Calculated properties

## Rh-site Mg at the [1-10] symmetric tilt Σ3 (111) grain boundary in CsCl-type RhAl, one impurity atom per 0.61 nm²
RPBE results
remark: not checked against measurements; the solute relaxes over 1 Å off that site
energy change on moving the solute from a substitutional site in bulk RhAl to the most stable segregation site: -1.33 eV